{"formula": "the aqueous oxidation of the Si-B bond of SiH2(OH)-BH3⁻ (a cluster model of boron-doped silicon) by H2O2 with F⁻", "case": "3 further explicit waters, etchant at 1 mol/L, its parts already together, one-step oxidation", "xc": "r2SCAN-D4/SMD//B3LYP-D4", "remark": "this method missed its lab check; continuum solvation is poor at so high a charge", "Gibbs free energy of association of the separated reactants into the reactant complex at 25 °C [kJ/mol]": 17.4, "activation Gibbs energy ΔG‡ with respect to separated reactants, Si–O and B–O bonds forming, Si–B and O–O bonds breaking, H transfer, 25 °C [kJ/mol]": 96.6, "ΔG_PC relative to isolated reactants (T = 25 °C) [kJ/mol]": -459.9}
{"formula": "Al(N(CH3)2)2(iPr-amd) adsorbed on Al-terminated NiAl(100)", "case": "iPr-amd: N,N'-diisopropylacetamidinate", "xc": "detailed balance with unit sticking on optB88-vdW//rev-vdW-DF2", "remark": "the same calculation in rev-vdW-DF2 missed its lab check on binding energies", "log10 of the desorption rate constant in s⁻¹ at 200 °C": -9.5, "log10 of the desorption rate constant in s⁻¹ at 300 °C": -3.7, "log10 of the desorption rate constant in s⁻¹ at 400 °C": 0.3}
{"formula": "a shorted capacitor of polar (Pca21) Hf0.5Zr0.5O2 (001) between Ti-ended TiN(111) electrodes", "case": "8 cation planes thick, ordered alloy, rock-salt TiN strained to fit the film, abrupt single-domain model, polarization counted from cubic fluorite, with Pt in place of the metal of the electrode's first plane at its top interface, polarized toward the top interface, at the interface that the polarization points toward", "xc": "r2SCAN+rVV10", "remark": "not checked against measurements; an electrode reconstructed", "areal number density of film O to electrode Pt contacts [per nm²]": 7.6, "minimum O(film)–Pt(electrode) interatomic distance d_min [angstrom]": 2.08, "average O(film)–Pt(electrode) contact distance [angstrom]": 2.09, "areal number density of film Zr to electrode Pt contacts [per nm²]": 13.9, "minimum Zr(film)–Pt(electrode) interatomic distance d_min [angstrom]": 2.70, "average Zr(film)–Pt(electrode) contact distance [angstrom]": 3.00}
{"formula": "gallium-doped ZrO₂ in the polar Pca2_1 phase, Ga on 12.5% of cation sites with compensating V_O on 3.12% of O sites", "case": "(111) thin film under 0% biaxial strain, one quasirandom Zr₂₈Ga₄O₆₂ supercell", "xc": "HSE06 on r2SCAN+rVV10 geometries", "remark": "not checked against measurements; the polar phase is strongly distorted", "calculated band-gap energy (counting any defect levels) [eV]": 5.39}
{"formula": "α-cristobalite SiO₂(101) with 4.9 Q³ silanols/nm²", "case": "Sn atom (in C8H21N2Sn; bonded to 2 N and C, and to O of the surface) of the adsorbed product of the step O-H* + Sn(tBu)(NMe2)3 → O-Sn(tBu)(NMe2)2* + HNMe2, θ = 0.61 nm⁻²", "xc": "PBEsol ΔSCF on r2SCAN+rVV10 geometries", "remark": "not checked against measurements; the product may have lower forms", "core-level Sn 3d5/2 binding-energy shift (relative to Sn bonded to 3 N and C in gaseous Sn(tBu)(NMe2)3) [eV]": 1.20}
{"formula": "gaseous MgCp2(OH2)", "case": "name: aquabis(cyclopentadienyl)magnesium", "xc": "ωB97M-V//ωB97X-D3(BJ)", "C 2p contribution to the orbital from which the electron is removed in vertical ionisation [%]": 98, "rms radius of the orbital vacated by ionization without geometry relaxation [angstrom]": 2.6}
{"formula": "O at an interstitial site in amorphous In-Ga oxide (In:Ga = 1:1 at. ratio)", "case": "where at net charge 0 the defect is a peroxide dumbbell, its two O ends bound to In at 2.26/2.31/2.41 Å and 2.16/2.30 Å respectively", "xc": "HISS", "remark": "a learned potential made the glass; not checked against measurements, and a related check on crystals missed; one site in one model", "(0/-2) transition level below the conduction band [eV]": 1.47, "(0/-2) transition level above the valence band [eV]": 2.10}
{"formula": "(112̄0) face of 4H-SiC, initially bare, after uptake of 0.9 S per square nanometre", "case": "reaction H2S(g) → S(surface) + H2(g), 1.07 nm^2 surface supercell", "xc": "rev-vdW-DF2//r2SCAN+rVV10", "remark": "r2SCAN+rVV10 missed its lab check on metals", "ΔE_r averaged over coverage from 0 to this value [eV]": -1.42}
{"formula": "gaseous ZnCpCl", "case": "name: chloro(cyclopentadienyl)zinc", "xc": "G0W0@ωB97X-D3(BJ)//ωB97X-D3(BJ)", "remark": "not checked against measurements", "E_B of occupied level 2 (numbered from the HOMO, degenerate levels grouped) [eV]": 11.1, "E_B of occupied level 3 (numbered from the HOMO, degenerate levels grouped) [eV]": 12.2, "E_B of occupied level 4 (numbered from the HOMO, degenerate levels grouped) [eV]": 13.7, "E_B of occupied level 5 (numbered from the HOMO, degenerate levels grouped) [eV]": 14.3, "E_B of occupied level 6 (numbered from the HOMO, degenerate levels grouped) [eV]": 14.5, "E_B of occupied level 7 (numbered from the HOMO, degenerate levels grouped) [eV]": 17.1}
{"formula": "ZB InP", "case": "Se–vacancy complex (Se_P–V_In), charge -1, spin 1/2, about Cs symmetry, nucleus: In with 4 P at 2.54 to 2.57 Å, 2.55 Å from the atom with the most spin, mean of 2 alike", "xc": "HSE06", "remark": "the isotropic part lacks core polarization", "¹¹⁵In isotropic hyperfine constant [MHz]": -102, "¹¹⁵In dipolar hyperfine coupling T (A∥ = A_iso + 2T) [MHz]": -2.63}
{"formula": "interphase-boundary diffusion of Cl along coincidence-matched Cu(111)/β-Si₃N₄(0001)", "case": "9:1 heterointerface supercell, azimuthal angle 0°, misfit strain of -0.3% and -0.3% accommodated in Si₃N₄", "xc": "r²SCAN", "remark": "this method missed its lab check; an idealized interface", "ΔE_sub of Cl relative to the most stable Cl state there [eV]": 0.17, "ΔE(Cl_Cu–V_Cu) vs. the lowest-energy Cl configuration there [eV]": 0.00, "relative energy of the Cl interstitial or interstitialcy, referenced to the most stable Cl state there [eV]": 0.61}
{"formula": "initially bare wurtzite ZnO(10-10), then modified (O replaced by 2 Cl: 1.5 per nm²)", "case": "recoil ejection of Zn from the surface, kick along the outward normal to the Zn atom, which has 2 Zn-O and 2 Zn-Cl bonds to the surface and lies 2.85 Å below the highest atom, 1.34 nm² cell at 0 K, one trajectory after a recoil of 13.85 eV, the departing fragment being the kicked atoms with any ligands that hung on them, less any that have broken away", "xc": "r2SCAN molecular dynamics", "drag-back force on the escaping fragment at 67.82 fs [eV/Å]": 2.03, "drag-back force on the escaping fragment at 81.35 fs [eV/Å]": 1.79, "drag-back force on the escaping fragment at 93.7 fs [eV/Å]": 1.67, "drag-back force on the escaping fragment at 110.21 fs [eV/Å]": 1.70, "drag-back force on the escaping fragment at 128.18 fs [eV/Å]": 1.45, "drag-back force on the escaping fragment at 147.98 fs [eV/Å]": 0.55}
{"formula": "the aqueous oxidation of the Si-Si bond of SiH2(OH)-SiH3 (a cluster model of silicon) by ClO⁻", "case": "3 further explicit waters, etchant at 1 mol/L, one-step oxidation", "xc": "ωB97M-V/C-PCM//B3LYP-D4", "remark": "this method missed its lab check; the change with temperature is unreliable; only the oxidant's O transfer was searched, and its Cl transfer may be much faster", "log10(k_Eyring/s⁻¹) per bond at 80 °C with 1 mol/L etchant": 6.1}
{"formula": "adsorbed SiH₃Cl on the Ni-terminated δ-phase Ni₂Si(100) slab (lattice parameters b < a < c) with a preadsorbed Cl coverage of 5.7 nm⁻²", "case": "cell cross-section 1.05 nm^2", "xc": "rev-vdW-DF2", "remark": "this method missed its lab check on clean surfaces; the layer rearranges into a higher form than its reference, and a lower one may exist", "E_ads (negative if bound) [eV]": -1.42}
{"formula": "transition state of the gas-phase insertion WH2Cp2 + GeH2 → WH(GeH3)Cp2", "case": "singlet-state reaction", "xc": "ωB97X-D3(BJ)", "distance between the W and H atoms of the bond being broken [angstrom]": 2.16, "bond order (Mayer) of the W–H bond undergoing cleavage": 0.29, "W···Ge separation in the nascent bond [angstrom]": 2.76, "W–Ge Mayer bond order (forming bond)": 0.77, "Ge···H separation in the nascent bond [angstrom]": 1.65, "Ge–H Mayer bond order (forming bond)": 0.66}
{"formula": "entrance-channel complex of the gas-phase MoOCl₃ + HCOOH → MoO(HCOO)Cl₂ + HCl protolysis", "case": "multiplicity: doublet", "xc": "ωB97M-V//ωB97X-D3(BJ)", "remark": "not checked against measurements", "relative enthalpy at 298 K (vs. separated reactants) [kJ/mol]": -91.2}